{"compound": "C15H16N2O4", "space_group": "P-1", "method": "r2SCAN+rVV10", "n-type DOS effective mass [m_0]": 4.2, "effective density of states at the conduction band edge at 300 K [cm^-3]": 2.2e+20, "gap to the next-higher conduction band [eV]": 0.03, "effective mass (holes) [m_0]": 6.0, "effective hole mass for density of states calculations [m_0]": 6.3, "effective density of states for holes at T = 300 K [cm^-3]": 4e+20}
{"compound": "Ca3Rh4Al12", "space_group": "P63/mmc", "method": "r2SCAN", "interband ε_2 averaged over 800–2500 nm": 33}
{"compound": "Y4Bi3As", "space_group": "Cmmm", "method": "r2SCAN+rVV10", "reflectance trough wavelength [nm]": 500, "R at the reflectance dip [%]": 36}
{"compound": "YNiGa4", "space_group": "Cmcm", "method": "r2SCAN", "L* (CIELAB colour)": 82, "CIELAB a*": 1, "b* value": 0.00, "CIELAB chroma C*": 1}
{"compound": "K2Pu3O8(SeO3)2", "space_group": "P-1", "method": "r2SCAN+U", "calculated lowest direct bandgap [eV]": 1.51, "calculated band gap including spin-orbit coupling [eV]": 1.41}
{"compound": "K2MnSn3O8", "space_group": "R3m", "method": "r2SCAN+U", "m* of holes parallel to the (001) plane [m_0]": 1.9}
{"compound": "Ba2Mn(BO3)2", "space_group": "C2/m", "method": "r2SCAN+U shifted to the HSE06 gap", "direct absorption onset at α = 1 μm⁻¹ [eV]": 5.67, "calculated E_onset − E_g [eV]": 0.44, "direct absorption onset at α = 10 μm⁻¹ [eV]": 6.68, "coefficient of direct absorption for 589 nm light [per μm]": 0.00, "theoretical maximum power conversion efficiency of a 0.5 μm thick solar cell from direct absorption [%]": 0.0}
{"compound": "YNi4Ga8", "space_group": "I4/mmm", "method": "r2SCAN", "d_NN(Ni–Ga) [Å]": 2.49, "d_NN(Y–Ga) [Å]": 2.91}
{"compound": "Tl3YAc2S6", "space_group": "C2/m", "method": "HSE06", "calculated lowest direct bandgap [eV]": 2.72, "calculated band gap including spin-orbit coupling [eV]": 2.46, "calculated lowest direct energy gap with spin–orbit effects [eV]": 2.60}
{"compound": "LiTlHgF6", "space_group": "P-31c", "method": "r2SCAN", "average volume per atom [Å^3/atom]": 13.9}
{"compound": "KLiSbBr6", "space_group": "P312", "method": "r2SCAN+rVV10", "magnitude of m_s(Sb) with SOC [μB]": 0.16}
{"compound": "InGaMo2O8", "space_group": "P-3m1", "method": "HSE06", "calculated VBM–CBM gap [eV]": 4.10}
{"compound": "KMn2Cr3Te8", "space_group": "C2/m", "method": "r2SCAN+rVV10", "density of states at the Fermi level [per eV per atom]": 0.38}
{"compound": "CsCrH2F6", "space_group": "C2/c", "method": "r2SCAN+U+rVV10", "magnetization [T]": 0.26}
{"compound": "Pd6AuIn", "space_group": "C2/m", "method": "r2SCAN", "stiffness matrix element C11 [GPa]": 233, "stiffness matrix element C12 [GPa]": 151, "stiffness matrix element C13 [GPa]": 124, "stiffness matrix element C22 [GPa]": 208, "stiffness matrix element C23 [GPa]": 148, "stiffness matrix element C33 [GPa]": 237}
{"compound": "Na2NiRhF8", "space_group": "Cmmm", "method": "r2SCAN+U", "maximum integrated spin magnetization within an atomic sphere [μB]": 1.72}